{"compound": "bare (110) face of RuAl", "system": "surface Ru atom (bonded to 6 Al and 4 Ru, and to F of the adsorbate; level with the adsorbate-free surface's top heavy atom; one of 2 alike) beside reacted SiF4 (split into F3Si (on Ru) and F (on Al and Ru)), θ = 1.00 nm⁻²", "method": "r²SCAN ΔSCF on r²SCAN+rVV10 geometries", "remark": "its lab check passed, but had no case like this; other products may be lower", "ruthenium 3d5/2 core-electron binding energy shift (ΔCEBE) from the same level in the substrate [eV]": -0.14, "initial-state contribution to the substrate-referenced ruthenium 3d5/2 binding-energy shift [eV]": 0.03, "final-state contribution to the Ru 3d5/2 core-level shift relative to the substrate peak [eV]": -0.17}